r2SCAN with a full core hole run on amorphous InGaZnO4 generated with a cooling rate of 3 K/ps, O atom (neighbours Ga at 1.84 Å (which has 4 O), Ga at 1.86 Å (4 O), In at 2.18 Å (5 O)), pristine, quenched model 3, 1 eV broadening, energies calibrated against the measured ZnO peak (remark: not checked against measurements; a learned potential made the glass) finished: peak absorption cross section at the oxygen K edge (1st peak out of 3) = 1.11 Mb, peak absorption cross section at the oxygen K edge (2nd peak out of 3) = 1.01 Mb, O K-edge XAS peak height (absolute cross section, 3rd of 3 peaks) = 0.32 Mb